| formula | case | method | remark | result |
|---|---|---|---|---|
| hydroxylated m-HfO2(-111) (2.3 terminal OH nm⁻², 2.3 bridging OH nm⁻²) | reaction O-H* + O-Si(SiCl3)Cl2* → (O)2Si(SiCl3)Cl* + HCl (later ligand exchange; following O-H* + Si2Cl6 → O-Si(SiCl3)Cl2* + HCl; the grafted Si is bonded to one OH of the surface; SiCl3 = trichlorosilyl), lateral cell size 1.31 nm² | r2SCAN+rVV10 | a surface group had already gained or lost an atom, unlike in the equation; the starting fragment isn't quite the equation's | computed gap of the thin slab with its surface states (before the step) 4.55 eV; computed gap of the thin slab with its surface states (after the step, with any gaseous product gone) 4.51 eV |
| H/Si(110) at a coverage of one H on every top-layer Si atom | etch step (*Si)(*SiH)2Si(CH3) + H2O(g) → (*Si)(*SiH)Si(CH3)(OH) + *SiH2 (H2O breaking the Si-Si chain bond), 1.25 nm² slab model | HSE06-D3(BJ)//r2SCAN+rVV10 | its k-points omit Γ, so the gap may be too wide | computed gap of the thin slab with its surface states (before the step) 2.51 eV; highest occupied level of the slab (before the step, relative to vacuum) -5.43 eV; lowest unoccupied level of the slab (before the step, relative to vacuum) -2.92 eV; computed gap of the thin slab with its surface states (at the transition state) 2.45 eV; computed gap of the thin slab with its surface states (with the products adsorbed) 2.47 eV |
| hydroxylated α-cristobalite SiO2(101) (single silanols, 4.9 OH/nm²) | reaction Zr-O-H* + ZrCl4 → Zr-O-ZrCl3* + HCl (next cycle's ligand exchange; following O-H* + ZrCl4 → O-ZrCl3* + HCl and then O-ZrCl3* + H2O → O-ZrCl2(OH)* + HCl and then O-ZrCl2(OH)* + H2O → O-ZrCl(OH)2* + HCl and then O-ZrCl(OH)2* + H2O → O-Zr(OH)3* + HCl; the grafted Zr is bonded to one O and one OH of the surface), lateral cell size 1.63 nm² | HSE06-D3(BJ)//r2SCAN+rVV10 | - | computed gap of the thin slab with its surface states (before the step) 7.47 eV; highest occupied level of the slab (before the step, relative to vacuum) -8.60 eV; lowest unoccupied level of the slab (before the step, relative to vacuum) -1.13 eV; computed gap of the thin slab with its surface states (at the transition state) 5.64 eV; computed gap of the thin slab with its surface states (after the step, with any gaseous product gone) 5.87 eV; highest occupied level of the slab (after the step, with any gaseous product gone, relative to vacuum) -8.59 eV |